Calculated properties

When CAtN (R3m, no. 160) is calculated with r2SCAN+D3(BJ)+SOC, the ΔHf is 0.57 eV per atom.